* In3Al3PAs5 (P1), point defect Sn_P, 1 out of 4: r2SCAN+rVV10 substitutional energy 2.20 eV
* WTi2C2Si (P6_3/mmc), point defect Sn_Si, 1 out of 8: DFT-r2SCAN substitutional energy 0.54 eV